Calculated properties

With r²SCAN-D4//ωB97X-D3(BJ), we obtain for the IrO3 + O channel of gas-phase IrO4 dissociation (remark: not checked against measurements; the double hybrid and the other functionals disagree) a BDE(0 K) of 3.01 eV. With ωB97M-V//ωB97X-D3(BJ), we obtain for the RuO3 + F channel of gas-phase RuO3F dissociation (remark: not checked against measurements) a BDE(0 K) of 2.85 eV.